{"formula": "TaNb₆Ru₇(110) surface", "sg": "No. 12", "case": "8.5 Å thick", "xc": "r²SCAN", "DOS near EF (about ±0.2 eV) [states/eV per atom]": 0.748}